t-Hf0.5Zr0.5O2 (space group P42/nmc) with 1.56% of the anion sites occupied by S, stress-free, one quasi-random Hf16Zr16O63S cell by DFT (LDA) (remark: not checked against measurements) -> pseudocubic short-axis length 5.047 Å, pseudocubic lattice parameter bpc, with apc ≤ bpc ≤ cpc 5.049 Å, maximum pseudocubic lattice parameter 5.157 Å
Al(acac)Cl2 adsorbed on Al/Cu-terminated η2-CuAl(001) (axes b < c < a), acac: acetylacetonate by detailed balance with unit sticking on rev-vdW-DF2 (remark: this method missed its lab check on binding energies) -> desorption rate constant at 200 °C, log10(k/s⁻¹) -5.5, desorption rate constant at 300 °C, log10(k/s⁻¹) -1.1, desorption rate constant at 400 °C, log10(k/s⁻¹) 1.9
adsorbate-free rutile-type SnO2(110), ordered monolayer of the thiol C12H10S (R-SH → RS* + H*, R = biphenyl-4-yl, H* on a surface anion) by BEEF-vdW on rev-vdW-DF2 geometries (remark: not checked against measurements; sensitive to the slab's thickness; a small difference, which magnifies errors) -> energy change per molecule added on taking the packing density from 2.33 to 3.11 per nm² (negative if energy is released) -1.0 eV, energy change per molecule added on taking the packing density from 3.11 to 4.66 per nm² (negative if energy is released) 0.1 eV
GaAs(110), with one OH on each top Ga and one H on each top As, Ti atom (in Cl3Ti; bonded to 3 Cl, and to O of the surface) of the adsorbed product of the step O-H* + TiCl4 → O-TiCl3* + HCl, coverage 0.74 per nm² by r2SCAN ΔSCF on r2SCAN+rVV10 geometries (remark: not checked against measurements; the surface is metastable, as it has a lower form; the product may have lower forms; less sure, as electrons probably drifted into a level that the hole pulls down; less sure for a transition metal in a compound) -> Ti 2p3/2 binding energy shift relative to Ti bonded to 4 Cl in gas-phase TiCl4 -2.74 eV, Ti 2p3/2 BE shift due to final-state effects, referenced to Ti with 4 bonded Cl neighbors in TiCl4 vapor -1.82 eV